Simulation summary

compound, space group, case, theory, remark, result, measured
Cu₂CdIn₂Se₅, Cm, biaxially strained by -1.6% in the (001) plane, HSE06, -, volume 25 Å³ per atom, -
TiNiAl6, C2, -, LDA, -, density of states within about 0.4 eV of the Fermi level 0.418 states/eV per atom, -
B₁₃P₂, R3̄m, -, r2SCAN-L, -, formation energy 0.1 eV per atom, "formation enthalpy -167 kJ/mol, or -0.115 eV/atom (298 K)"
Na₂LiCu₃C₆, R32, constrained to the Na₂LiAu₃C₆ lattice, GGA-PBEsol, -, onset of strong absorption (10 per μm) 2.122 eV; reflectance at 589 nm 22.99 %; refractive index at 589 nm 2.765; extinction coefficient at 589 nm 0.433; refractive index at 193 nm 1.602; extinction coefficient at 193 nm 0.712, -
scheelite strontium tungsten oxide, I4₁/a, "[001], [100] shear strain component = +4.5%", r²SCAN, doubtful, hole mass (harmonic mean over directions) 2.521 m_e, -
Ba₂Mg₂Sb₃, C2/m, -, rMS-RPBEl, doubtful: it includes the strain energy of another functional's geometry, formation energy -0.9 eV per atom, -
In2Sb2S3Te3, P2/m, -, r2SCAN+D3(BJ), -, lattice constant a 6.850 Å; lattice constant b 4.034 Å; lattice constant c 10.05 Å; density 5.769 g/cm³; mean distance to the nearest neighbour 2.711 Å; β of the conventional cell 99.36 °, -
Pt2Ni3AgAl6, Amm2, -, rev-vdW-DF2, doubtful: it includes the strain energy of another functional's geometry, formation energy -0.6 eV per atom, -
SbAs₃Se₆, P2₁/m, +1.6% [100] uniaxial strain, rev-vdW-DF2, -, electron effective mass 0.19 electron masses, -
CdGaSbS, R3m, "+3% biaxial strain in (112̄0), no Poisson relaxation", SevenNet-l3i5+D3(BJ) (machine-learned potential), -, "energy relative to the unstrained cell 14.36 meV/atom; mean in-plane stress, positive in tension 2.693 GPa", -
Au2ZnGa3, P-4m2, -, PET-OMAD-S (machine-learned potential), -, energy relative to the Pn-3m order 5.055 meV/atom, -
cubic perovskite lead zirconium oxide, -, -, HSE06, -, theoretical band gap 3.5 eV, -
CaPtAl₂, Cmcm, -, GGA-PBEsol, -, formation energy -0.9 eV per atom, -
Mn₂Co₃Ga, P3̄m1, -, MACE-MPA-0 (machine-learned potential), -, lowest optical phonon at the zone centre (negative if imaginary) 98.50 cm⁻¹, -
La2CuO4, Cmce, -1% biaxial strain in the (001) plane, PET-OMAD-S (machine-learned potential), doubtful: it relaxed to a cell whose proportions differ from the given one's by over 8%, "energy relative to the unstrained cell 2.455 meV/atom; mean in-plane stress, positive in tension -2.762 GPa", -
PbI2, Pnma, -, HSE06, -, theoretical smallest direct gap 3.092 eV; hole mass (harmonic mean over directions) 1.816 m_e, "PbI2 (P-3m1): band gap 2.32 eV (298 K, direct)"